1. CdZnNb2S7 [C2]: PBEsol avg. NN distance at the Nb site (4 neighbors) 2.331 Å
2. barium lead niobium sulfide (Ba₃Pb₃Nb₄S₁₆) [C2/m, monoclinic]: PBEsol avg. NN distance at the Nb site (4 neighbors) 2.260 Å